Relaxed structures from a DFT study of Cr on Si's site at the Si core of the Frank partial of vacancy type in SiC (P63mc)

They can include metastable forms and reference structures, such as a clean host or a free molecule. Learned potentials proposed many of the starting structures, and made any amorphous part.

The defect in the dipole's cell (C360CrSi359, net moment 2 μB), relaxed in r2SCAN:
720
Lattice="15.9459 -19.0004 0.0069 16.0182 19.0004 0.1043 0 0 12.3107" pbc="T T T"
Si 19.473 -8.433 0.049
C 21.253 -8.993 0.053
Si 24.797 -8.031 0.067
C 14.194 -6.489 0.05
C 19.48 -6.545 0.072
Si 15.979 -5.93 0.069
Si 21.234 -5.862 0.074
C 16.027 -4.06 0.105
C 21.25 -3.996 0.093
C 10.707 -3.708 0.068
Si 17.79 -3.438 0.111
Si 12.546 -3.336 0.104
C 17.864 -1.565 0.15
Si 21.323 -0.912 0.137
C 8.989 2.866 0.12
Si 21.251 3.98 0.146
C 10.689 5.607 0.117
Si 7.118 5.749 0.067
C 21.278 5.843 0.107
C 16.01 5.931 0.123
Si 12.457 6.378 0.119
Si 17.771 6.571 0.115
C 7.128 7.657 0.065
C 12.467 8.257 0.097
C 17.768 8.463 0.091
Si 10.659 8.687 0.087
Si 15.992 9.079 0.091
C 10.661 10.57 0.067
C 12.688 -1.511 0.187
Si 10.978 -0.869 0.236
Si 16.126 -0.935 0.161
C 16.121 0.931 0.193
Si 14.386 1.551 0.208
Si 19.527 1.551 0.218
C 14.293 3.411 0.163
C 19.491 3.42 0.155
Si 10.733 3.748 0.155
Si 16.031 4.058 0.153
C 11.041 0.919 0.295
C 21.256 0.913 0.293
Si 9.221 1.025 0.399
Si 6.355 0.231 1.223
C 4.493 -0.357 1.344
C 7.997 -3.317 1.406
C 2.629 -2.901 1.443
Si 4.457 -2.306 1.417
Si 0.794 0.325 1.424
C 25.353 0.461 1.351
C 16.787 -16.751 1.468
C 18.62 -14.199 1.519
C 13.239 -14.033 1.5
Si 15.036 -13.485 1.512
Si 20.408 -13.516 1.548
C 15.044 -11.568 1.542
C 9.73 -11.103 1.518
Si 13.286 -10.823 1.536
C 7.945 -8.389 1.501
Si 11.513 -8.148 1.538
C 6.164 -5.675 1.476
Si 7.969 -5.224 1.462
C 30.901 -0.304 1.536
Si 27.233 0.533 1.477
C 6.35 2.287 1.479
Si 2.667 2.879 1.468
C 20.402 -11.586 1.574
Si 18.608 -10.995 1.562
C 18.598 -9.095 1.581
C 13.265 -8.931 1.555
C 23.924 -8.742 1.601
Si 16.829 -8.456 1.577
Si 22.119 -8.298 1.596
C 16.842 -6.568 1.604
C 22.119 -6.426 1.611
C 11.518 -6.266 1.556
Si 18.607 -5.937 1.615
Si 13.337 -5.832 1.592
Si 23.864 -5.683 1.602
C 18.642 -4.064 1.643
C 13.395 -3.983 1.639
C 23.839 -3.842 1.601
Si 20.392 -3.405 1.644
Si 9.815 -3.011 1.61
Si 25.491 -2.905 1.591
C 29.114 -2.929 1.566
Cr 24.079 -1.003 1.553
C 27.388 2.529 1.563
Si 29.201 3.034 1.575
Si 8.038 3.309 1.632
Si 23.881 3.785 1.575
C 8.03 5.221 1.618
C 23.934 5.635 1.589
Si 25.755 5.997 1.601
Si 9.777 6.1 1.647
Si 20.416 6.504 1.642
C 9.797 7.985 1.629
Si 7.982 8.378 1.606
C 15.123 8.425 1.634
C 20.418 8.387 1.621
Si 23.995 8.72 1.608
Si 13.328 8.945 1.631
Si 18.656 9.076 1.625
C 13.318 10.846 1.608
C 18.642 10.975 1.606
Si 11.51 11.307 1.602
Si 22.202 11.414 1.602
Si 16.859 11.634 1.604
C 11.496 13.225 1.59
C 16.842 13.556 1.582
Si 13.219 14.094 1.581
Si 18.639 14.174 1.575
Si 14.976 16.757 1.554
Si 15.179 -3.418 1.65
C 15.272 -1.554 1.698
C 20.479 -1.545 1.685
Si 13.546 -0.915 1.724
Si 18.72 -0.939 1.694
Si 16.954 1.562 1.732
C 11.679 3.323 1.706
C 22.099 3.337 1.687
C 16.894 3.439 1.696
Si 13.409 3.992 1.697
Si 18.641 4.055 1.69
C 13.371 5.843 1.663
C 18.641 5.931 1.658
Si 15.125 6.538 1.658
C 9.948 -1.179 1.804
C 13.566 0.927 1.757
C 18.69 0.926 1.751
Si 11.826 1.508 1.808
Si 22.162 1.483 1.861
C 8.763 -0.068 2.047
C 7.281 -0.559 2.611
Si 24.53 1.235 2.839
Si 7.179 -2.51 2.9
Si 3.568 0.306 2.916
C 14.05 -16.689 3.005
Si 15.879 -16.096 3.013
C 15.917 -14.17 3.047
Si 12.383 -13.3 3.044
Si 8.846 -7.851 3.04
C 8.831 -5.951 3.018
Si 5.312 -4.948 3.007
C 5.345 -3.003 2.967
C 1.722 -0.324 2.953
C 28.085 -0.264 3.044
C 3.589 2.238 2.999
Si 5.406 2.909 3.026
Si 17.716 -13.554 3.062
C 17.718 -11.635 3.093
C 12.383 -11.386 3.07
Si 15.943 -10.968 3.087
Si 21.265 -10.882 3.121
Si 10.637 -10.571 3.06
C 15.935 -9.073 3.109
C 21.252 -8.993 3.129
C 10.599 -8.679 3.07
Si 14.177 -8.366 3.101
Si 19.472 -8.434 3.127
Si 24.797 -8.032 3.138
C 14.194 -6.489 3.128
C 24.797 -6.157 3.135
Si 15.979 -5.93 3.147
Si 10.659 -5.572 3.095
Si 26.517 -5.251 3.13
C 10.707 -3.708 3.145
C 26.489 -3.312 3.123
Si 28.165 -2.323 3.1
Si 29.974 0.359 3.075
C 24.698 3.069 3.089
Si 26.551 3.316 3.108
C 5.385 4.873 3.079
C 26.601 5.24 3.136
Si 7.118 5.749 3.144
Si 23.076 6.323 3.138
C 7.128 7.657 3.142
C 23.078 8.199 3.145
C 10.661 10.57 3.142
C 21.304 10.845 3.143
C 15.974 10.983 3.147
Si 14.175 11.556 3.142
Si 19.539 11.586 3.141
C 14.148 13.497 3.122
C 19.528 13.506 3.119
Si 15.93 14.189 3.118
C 15.906 16.118 3.095
Si 17.729 16.751 3.084
C 19.478 -6.547 3.15
Si 21.232 -5.864 3.155
C 16.027 -4.06 3.183
C 21.245 -4.002 3.177
Si 17.79 -3.438 3.189
Si 12.546 -3.336 3.182
Si 22.979 -3.31 3.156
C 17.865 -1.565 3.23
C 23.089 -1.447 3.204
Si 16.126 -0.935 3.24
Si 21.326 -0.916 3.249
C 8.989 2.866 3.197
C 14.293 3.411 3.241
C 19.493 3.42 3.232
Si 10.733 3.748 3.232
Si 21.252 3.979 3.222
Si 16.031 4.058 3.231
C 10.689 5.607 3.194
C 21.278 5.842 3.181
C 16.01 5.931 3.201
Si 12.457 6.378 3.197
Si 17.771 6.571 3.193
C 12.467 8.257 3.174
C 17.768 8.463 3.168
Si 10.659 8.687 3.164
Si 21.322 8.953 3.155
Si 15.992 9.079 3.168
C 12.688 -1.511 3.265
Si 10.978 -0.869 3.314
C 16.122 0.93 3.272
Si 14.387 1.551 3.286
Si 19.537 1.551 3.297
C 11.041 0.919 3.373
C 21.276 0.914 3.376
Si 9.221 1.025 3.476
Si 6.355 0.231 4.301
C 4.493 -0.357 4.422
C 25.28 0.447 4.44
C 16.787 -16.752 4.546
Si 7.969 -5.224 4.539
C 7.997 -3.317 4.484
C 2.629 -2.902 4.521
Si 4.457 -2.306 4.494
Si 0.794 0.325 4.503
Si 2.667 2.879 4.546
C 18.62 -14.199 4.597
C 13.235 -14.038 4.578
Si 15.034 -13.488 4.59
Si 20.408 -13.517 4.625
C 15.042 -11.57 4.62
C 9.731 -11.102 4.595
Si 18.608 -10.995 4.64
Si 13.286 -10.823 4.613
C 13.265 -8.931 4.632
C 7.944 -8.389 4.578
Si 11.513 -8.148 4.616
C 11.517 -6.266 4.634
C 6.164 -5.675 4.553
C 29.113 -2.931 4.644
Si 24.224 -1.106 4.636
C 30.901 -0.305 4.616
Si 27.202 0.527 4.562
C 6.35 2.286 4.557
C 27.371 2.517 4.641
Si 14.975 16.756 4.632
C 20.402 -11.586 4.651
C 18.598 -9.096 4.659
C 23.925 -8.743 4.677
Si 16.829 -8.457 4.655
Si 22.118 -8.304 4.674
C 16.841 -6.568 4.682
C 22.117 -6.437 4.689
Si 18.607 -5.938 4.693
Si 13.337 -5.832 4.669
Si 23.866 -5.712 4.681
C 18.64 -4.065 4.722
C 13.395 -3.983 4.716
C 23.847 -3.896 4.682
Si 15.178 -3.418 4.728
Si 20.388 -3.406 4.724
Si 9.815 -3.011 4.687
Si 25.496 -2.975 4.673
Si 29.193 3.026 4.652
Si 8.038 3.309 4.71
Si 23.879 3.789 4.653
C 8.03 5.22 4.696
C 23.935 5.638 4.664
C 13.372 5.843 4.74
C 18.642 5.93 4.735
Si 25.755 5.999 4.679
Si 9.777 6.1 4.724
Si 15.125 6.538 4.736
Si 20.417 6.504 4.719
C 9.798 7.984 4.706
Si 7.983 8.377 4.683
C 15.123 8.424 4.712
C 20.419 8.387 4.698
Si 23.995 8.721 4.685
Si 13.329 8.944 4.709
Si 18.656 9.076 4.702
C 13.318 10.845 4.685
C 18.642 10.975 4.683
Si 11.509 11.305 4.678
Si 22.202 11.414 4.679
Si 16.859 11.634 4.681
C 11.494 13.223 4.663
C 16.842 13.556 4.66
Si 13.218 14.092 4.657
Si 18.639 14.174 4.653
C 15.272 -1.554 4.776
C 20.464 -1.546 4.776
Si 13.546 -0.915 4.802
Si 18.715 -0.937 4.778
C 13.566 0.927 4.835
C 18.694 0.928 4.827
Si 16.956 1.563 4.809
C 11.679 3.323 4.783
C 16.895 3.439 4.773
C 22.094 3.352 4.767
Si 13.409 3.991 4.774
Si 18.642 4.054 4.768
C 9.948 -1.179 4.881
Si 11.826 1.508 4.886
Si 22.172 1.507 4.955
C 8.763 -0.068 5.124
C 7.281 -0.559 5.689
Si 24.485 1.27 5.913
C 5.345 -3.004 6.044
Si 7.179 -2.51 5.977
C 1.722 -0.324 6.031
Si 3.568 0.306 5.994
C 14.045 -16.692 6.082
Si 15.877 -16.097 6.091
C 15.915 -14.172 6.124
Si 17.715 -13.555 6.14
Si 12.384 -13.298 6.121
C 12.384 -11.385 6.148
Si 10.637 -10.571 6.137
C 10.599 -8.679 6.148
Si 8.846 -7.851 6.117
C 8.831 -5.951 6.096
Si 5.312 -4.948 6.084
C 28.069 -0.271 6.121
C 3.589 2.238 6.077
Si 5.406 2.909 6.104
C 17.718 -11.636 6.171
Si 15.943 -10.969 6.165
Si 21.265 -10.884 6.199
C 15.935 -9.074 6.187
C 21.252 -8.996 6.208
Si 14.177 -8.367 6.179
Si 19.473 -8.434 6.205
Si 24.799 -8.04 6.219
C 14.193 -6.489 6.206
C 19.48 -6.546 6.228
C 24.802 -6.171 6.218
Si 15.979 -5.93 6.224
Si 21.235 -5.866 6.231
Si 10.659 -5.572 6.173
Si 26.522 -5.265 6.213
C 10.707 -3.708 6.223
Si 22.99 -3.318 6.217
C 26.495 -3.336 6.207
Si 28.162 -2.333 6.179
C 23.15 -1.422 6.203
Si 29.967 0.356 6.152
C 24.702 3.089 6.172
Si 26.547 3.322 6.189
C 5.384 4.873 6.157
C 26.603 5.245 6.213
Si 7.119 5.748 6.222
Si 23.076 6.325 6.216
C 7.128 7.656 6.22
C 23.078 8.2 6.222
C 17.769 8.463 6.246
Si 10.661 8.684 6.242
Si 21.322 8.953 6.233
Si 15.992 9.079 6.246
C 10.664 10.565 6.22
C 21.304 10.845 6.22
C 15.975 10.982 6.224
Si 14.175 11.554 6.22
Si 19.539 11.586 6.218
C 14.147 13.496 6.2
C 19.528 13.506 6.196
Si 15.929 14.188 6.195
C 15.905 16.117 6.173
Si 17.729 16.751 6.161
C 16.026 -4.06 6.261
C 21.251 -4 6.251
Si 17.788 -3.438 6.267
Si 12.546 -3.336 6.259
C 17.861 -1.565 6.31
C 12.687 -1.511 6.342
Si 16.124 -0.935 6.319
Si 21.351 -0.916 6.31
C 16.122 0.931 6.348
C 8.989 2.866 6.275
C 14.293 3.411 6.318
C 19.493 3.42 6.311
Si 10.733 3.747 6.31
Si 21.25 3.986 6.301
Si 16.032 4.057 6.308
C 10.689 5.607 6.272
C 21.278 5.847 6.261
C 16.011 5.931 6.278
Si 12.458 6.377 6.275
Si 17.771 6.571 6.27
C 12.469 8.255 6.252
Si 10.977 -0.869 6.391
C 11.041 0.919 6.45
Si 19.539 1.55 6.376
Si 14.387 1.551 6.363
C 21.276 0.914 6.456
Si 9.221 1.025 6.554
Si 6.355 0.231 7.378
C 4.494 -0.357 7.499
C 25.261 0.457 7.505
C 16.785 -16.753 7.624
C 6.164 -5.675 7.631
Si 7.969 -5.224 7.617
C 7.997 -3.317 7.561
C 2.629 -2.902 7.598
Si 4.457 -2.306 7.572
Si 0.792 0.324 7.579
Si 27.19 0.53 7.636
C 6.35 2.286 7.634
Si 2.666 2.878 7.624
C 18.619 -14.2 7.675
C 13.235 -14.038 7.655
Si 15.033 -13.488 7.668
Si 20.408 -13.517 7.703
C 15.042 -11.57 7.698
C 20.402 -11.587 7.73
C 9.731 -11.101 7.673
Si 18.608 -10.996 7.717
Si 13.286 -10.823 7.691
C 18.598 -9.096 7.737
C 13.265 -8.931 7.71
Si 16.829 -8.457 7.733
C 7.944 -8.389 7.656
Si 11.513 -8.148 7.694
C 11.517 -6.266 7.712
Si 13.337 -5.832 7.747
Si 25.498 -2.976 7.748
C 29.112 -2.933 7.722
Si 24.227 -1.105 7.697
C 30.897 -0.306 7.693
C 27.368 2.519 7.718
Si 29.19 3.026 7.73
Si 23.88 3.797 7.732
C 23.934 5.643 7.743
C 11.497 13.215 7.745
C 16.841 13.556 7.738
Si 13.218 14.089 7.736
Si 18.639 14.173 7.731
Si 14.974 16.755 7.709
C 23.925 -8.747 7.757
Si 22.118 -8.305 7.752
C 16.842 -6.568 7.76
C 22.118 -6.437 7.767
Si 18.608 -5.937 7.77
Si 23.866 -5.712 7.757
C 18.643 -4.064 7.799
C 13.394 -3.983 7.794
C 23.845 -3.893 7.755
Si 15.177 -3.418 7.806
Si 20.393 -3.405 7.798
Si 9.815 -3.011 7.765
C 20.483 -1.545 7.84
Si 18.724 -0.938 7.849
Si 8.038 3.309 7.788
C 22.094 3.356 7.844
Si 18.642 4.054 7.846
C 8.03 5.22 7.774
C 13.372 5.843 7.818
C 18.642 5.93 7.813
Si 25.756 6.001 7.756
Si 9.778 6.099 7.802
Si 15.126 6.537 7.813
Si 20.417 6.506 7.798
C 9.798 7.983 7.784
Si 7.983 8.375 7.761
C 15.124 8.424 7.79
C 20.419 8.388 7.776
Si 23.995 8.721 7.763
Si 13.33 8.943 7.786
Si 18.656 9.076 7.78
C 13.32 10.843 7.763
C 18.642 10.975 7.761
Si 11.511 11.3 7.757
Si 22.202 11.414 7.757
Si 16.858 11.633 7.759
C 15.269 -1.554 7.854
Si 13.544 -0.915 7.88
C 13.565 0.927 7.912
C 18.693 0.927 7.905
Si 16.956 1.562 7.886
C 11.679 3.323 7.861
C 16.895 3.439 7.851
Si 13.409 3.991 7.852
C 9.948 -1.179 7.959
Si 11.826 1.508 7.963
Si 22.167 1.51 8.035
C 8.763 -0.068 8.202
C 7.281 -0.559 8.767
Si 24.481 1.274 8.989
C 5.345 -3.004 9.122
Si 7.179 -2.51 9.055
C 1.722 -0.324 9.107
Si 3.568 0.306 9.071
C 14.044 -16.692 9.159
Si 15.877 -16.097 9.168
C 15.915 -14.172 9.202
Si 17.715 -13.555 9.217
Si 12.384 -13.298 9.199
C 17.718 -11.636 9.249
C 12.384 -11.385 9.226
Si 15.943 -10.969 9.242
Si 10.637 -10.57 9.215
C 10.599 -8.679 9.226
Si 8.846 -7.851 9.195
C 8.831 -5.951 9.174
Si 5.312 -4.948 9.162
C 28.063 -0.27 9.196
Si 29.965 0.356 9.228
C 3.589 2.238 9.154
Si 5.406 2.909 9.182
C 24.701 3.091 9.25
C 5.384 4.873 9.235
Si 17.729 16.751 9.239
Si 21.265 -10.884 9.277
C 15.935 -9.074 9.264
C 21.252 -8.995 9.286
Si 14.177 -8.366 9.256
Si 19.473 -8.434 9.282
Si 24.799 -8.04 9.297
C 14.193 -6.489 9.283
C 19.48 -6.546 9.305
C 24.801 -6.169 9.295
Si 15.979 -5.93 9.302
Si 21.235 -5.865 9.308
Si 10.659 -5.572 9.25
Si 26.522 -5.266 9.29
C 16.026 -4.06 9.338
C 21.251 -3.999 9.328
C 10.707 -3.708 9.301
Si 17.789 -3.438 9.343
Si 12.546 -3.336 9.337
Si 22.991 -3.317 9.291
C 26.495 -3.336 9.283
Si 28.161 -2.333 9.256
C 23.15 -1.421 9.255
Si 26.547 3.323 9.267
C 26.603 5.245 9.291
C 10.689 5.607 9.35
Si 7.119 5.748 9.3
C 21.278 5.847 9.339
Si 23.076 6.325 9.295
Si 17.771 6.571 9.348
C 7.128 7.656 9.298
C 23.078 8.2 9.301
C 12.469 8.255 9.33
C 17.769 8.463 9.324
Si 10.661 8.684 9.32
Si 21.322 8.954 9.311
Si 15.992 9.079 9.324
C 10.664 10.566 9.299
C 21.304 10.845 9.298
C 15.975 10.982 9.302
Si 14.175 11.554 9.298
Si 19.539 11.586 9.296
C 14.148 13.495 9.278
C 19.528 13.506 9.274
Si 15.929 14.188 9.273
C 15.905 16.117 9.25
C 17.861 -1.565 9.38
C 12.687 -1.511 9.421
Si 16.124 -0.935 9.393
Si 21.351 -0.917 9.382
C 16.121 0.93 9.425
Si 14.386 1.551 9.44
C 8.989 2.866 9.353
C 14.293 3.411 9.396
C 19.493 3.42 9.389
Si 10.733 3.747 9.387
Si 21.251 3.986 9.379
Si 16.031 4.057 9.386
C 16.011 5.931 9.356
Si 12.458 6.377 9.352
Si 10.977 -0.869 9.469
C 11.041 0.919 9.528
C 21.272 0.912 9.534
Si 19.535 1.549 9.454
Si 9.221 1.025 9.632
Si 6.355 0.231 10.456
C 7.997 -3.317 10.639
Si 4.457 -2.306 10.65
C 4.493 -0.357 10.577
C 25.261 0.458 10.577
C 16.787 -16.752 10.7
C 13.235 -14.038 10.733
Si 15.034 -13.488 10.745
C 7.944 -8.389 10.734
C 6.164 -5.675 10.709
Si 7.969 -5.224 10.695
C 2.629 -2.902 10.676
Si 0.794 0.325 10.655
Si 27.193 0.531 10.714
C 6.35 2.286 10.712
Si 2.667 2.879 10.701
C 18.62 -14.199 10.752
Si 20.408 -13.517 10.781
C 15.042 -11.569 10.775
C 20.402 -11.586 10.807
C 9.731 -11.102 10.751
Si 18.608 -10.995 10.795
Si 13.286 -10.823 10.769
C 18.598 -9.095 10.814
C 13.265 -8.931 10.788
C 23.925 -8.742 10.836
Si 16.829 -8.457 10.81
Si 22.118 -8.303 10.829
Si 11.513 -8.148 10.771
C 16.842 -6.568 10.837
C 22.117 -6.435 10.844
C 11.517 -6.266 10.789
Si 18.607 -5.937 10.847
Si 13.337 -5.832 10.825
Si 23.866 -5.71 10.834
C 23.848 -3.892 10.829
Si 9.815 -3.011 10.843
Si 25.499 -2.975 10.823
C 29.113 -2.931 10.799
Si 24.231 -1.103 10.754
C 30.902 -0.305 10.767
C 27.37 2.518 10.796
Si 29.192 3.026 10.808
Si 23.881 3.791 10.812
C 23.935 5.639 10.823
Si 25.756 6 10.835
Si 7.983 8.378 10.84
Si 23.995 8.721 10.842
C 13.318 10.845 10.841
C 18.642 10.975 10.839
Si 11.51 11.305 10.837
Si 22.202 11.414 10.835
Si 16.859 11.634 10.837
C 11.494 13.223 10.827
C 16.842 13.556 10.815
Si 13.218 14.092 10.814
Si 18.639 14.174 10.808
Si 14.975 16.756 10.786
C 18.64 -4.065 10.875
C 13.395 -3.983 10.872
Si 15.178 -3.418 10.883
Si 20.389 -3.406 10.873
C 15.272 -1.554 10.931
C 20.466 -1.547 10.906
Si 18.714 -0.937 10.922
Si 8.038 3.309 10.865
C 11.679 3.323 10.939
C 16.894 3.439 10.928
C 22.095 3.351 10.922
Si 13.409 3.991 10.93
Si 18.641 4.055 10.923
C 8.03 5.22 10.851
C 13.372 5.843 10.896
C 18.641 5.931 10.891
Si 9.777 6.1 10.88
Si 15.125 6.538 10.891
Si 20.416 6.504 10.876
C 9.798 7.984 10.862
C 15.123 8.424 10.867
C 20.419 8.388 10.855
Si 13.329 8.944 10.864
Si 18.656 9.076 10.858
C 9.948 -1.179 11.037
Si 13.546 -0.915 10.957
C 13.566 0.927 10.99
C 18.687 0.927 10.98
Si 11.826 1.508 11.041
Si 16.952 1.563 10.963
Si 22.163 1.505 11.112
C 8.763 -0.068 11.28
C 7.281 -0.559 11.844
Si 7.179 -2.51 12.133
Si 3.568 0.306 12.149
Si 24.485 1.253 12.079
C 14.049 -16.689 12.236
Si 15.879 -16.096 12.245
Si 5.312 -4.948 12.24
C 5.345 -3.003 12.2
C 1.722 -0.324 12.185
C 3.589 2.238 12.232
C 15.917 -14.171 12.279
Si 17.715 -13.554 12.295
Si 12.384 -13.298 12.277
C 17.718 -11.635 12.326
C 12.384 -11.385 12.303
Si 15.943 -10.968 12.32
Si 10.637 -10.571 12.293
C 15.935 -9.073 12.342
C 10.599 -8.679 12.304
Si 14.177 -8.366 12.334
Si 8.846 -7.85 12.273
C 8.831 -5.95 12.251
Si 10.659 -5.572 12.328
Si 28.165 -2.324 12.333
C 23.101 -1.43 12.257
C 28.085 -0.267 12.268
Si 29.974 0.358 12.302
Si 5.406 2.909 12.259
C 24.704 3.078 12.331
Si 26.551 3.319 12.347
C 5.385 4.873 12.312
C 15.906 16.118 12.328
Si 17.729 16.751 12.316
Si 21.265 -10.882 12.355
C 24.797 -6.156 12.377
Si 26.518 -5.251 12.373
Si 22.987 -3.305 12.357
C 26.491 -3.313 12.366
C 26.603 5.243 12.368
Si 23.076 6.322 12.373
C 23.078 8.199 12.379
Si 21.322 8.953 12.389
C 21.304 10.845 12.376
C 15.974 10.983 12.38
Si 14.175 11.556 12.376
Si 19.539 11.586 12.374
C 14.148 13.497 12.356
C 19.528 13.506 12.352
Si 15.93 14.189 12.351
